DFT results

Task: estimate the PBEsol result for N substituting for O (site 1 of 2) in Sc2CoSnO6 [R3] (1 in 24) (remark: doubtful: two programs disagree under PBEsol).
Answer: total spin magnetic moment of the cell 13 Bohr magnetons